Computed values

According to ωB97M-V/SMD//B3LYP-D4, Si-N bond breaking by H2O (H₃PO₄-assisted, aqueous, Si3N4 cluster model Si(OH)₃-NH₂) (3 additional explicit H₂O, etchant at 1 mol L⁻¹, associative reaction path) (remark: this method missed its lab check) has a ΔE_elec of the reactant complex vs. separated reactants of -82.2 kJ/mol, an electronic energy of the first transition state (Si-O bond formation) relative to the separated reactants of -56.5 kJ/mol, a relative electronic energy of the first intermediate (adduct, separated reactants = 0) of -86.4 kJ/mol, a second-step (H transfer) transition-state electronic energy relative to the reactants at infinite separation of -80.9 kJ/mol, an electronic energy ΔE of intermediate 2 (adduct) referenced to the free reactants of -86.1 kJ/mol and an electronic energy of the third saddle point (Si-N breaking) relative to the separated-reactant limit of -62.9 kJ/mol.